Sn₃Ge₅S₃Se₅ in No. 6, nanosheet, number of layers: 2
functional: DFT (r2SCAN)
remark: doubtful
IP: 4.84 eV

(100)-oriented ordered Ge₀.₅Si₀.₅O₂ surface in No. 4, 4.4 Å thin film
functional: DFT-PBEsol
IP: 8.37 eV